First-principles data

At the PBEsol+DMFT level, Pb2RuBiO6 (space group Fm-3m) shows a largest lasting moment of a d shell in the paramagnet of 2.406 μB and a largest instantaneous moment of a d shell of 2.721 μB. According to SCAN0, Nb₄Fe₂NiPtSn₄ (space group I4̄) has a theoretical band gap of 1.59 eV. According to PBEsol, Mn₂FeSi (space group F4̄3m) (remark: doubtful) has a net magnetic moment of 0.51 μB/atom. At the SG4 level, Cu₂STe (space group R3m) (remark: doubtful: it includes the strain energy of another functional's geometry) shows a formation energy of -0.04 eV/atom. According to PBEsol, Mn₂CrSi (space group I4/mmm) (remark: doubtful) has a formation energy of -0.26 eV/atom. According to optPBE-vdW, Ti₃Co₂NiSi₃ (space group Cm) (+1.5% (001) biaxial strain) has a theoretical band gap of 0.00 eV. At the MACE-MPA-0 (machine-learned potential) level, NpFe₂Si₂ (space group I4/mmm) (+1.5% (001) biaxial strain) shows an energy relative to the unstrained cell of 4.001 meV/atom and a mean in-plane stress, positive in tension of 2.885 GPa. At the TM level, LuCuO₃ (space group Pm3̄m) shows a volume of 10.5 Å³/atom. At the PBEsol level, ZrAg₃ (space group P4/nmm) shows a density of states within about 0.2 eV of the Fermi level of 0.472 states/eV per atom. At the HISS level, CoCu3 (space group Cmcm) (spins up-up-down-down) shows a net magnetic moment of 0.00 μB/atom. At the r2SCAN level, Hf₂Ni₄ZnGa (space group P312) shows a density of 10.76 g/cm³, a mean distance to the nearest neighbour of 2.486 Å, a lattice constant a of 6.997 Å and a lattice constant c of 7.935 Å. At the N12-SX level, CN2OSe2 (space group P212121) shows an onset of strong absorption (10 per μm) of 2.415 eV, a reflectance at 589 nm of 21.40 %, a refractive index at 589 nm of 2.722, an extinction coefficient at 589 nm of 0.011, a refractive index at 193 nm of 1.728 and an extinction coefficient at 193 nm of 1.131.